[Fe(CN)₄(H₂O)₂]²⁻ dissolved in water, octahedral, singlet, ligand bound by 4 C; ligand, in any protonation state: cyanide by ωB97M-V/SMD//B3LYP-D4 with no outer waters (remark: a species may have a lower form) => lowest Wiberg bond order from Fe to the ligand's C 0.49, highest Wiberg bond order from Fe to the ligand's C 0.63, lowest Fe–O(H2O) WBI 0.16, highest Wiberg bond index (WBI) between Fe and a coordinated water molecule 0.17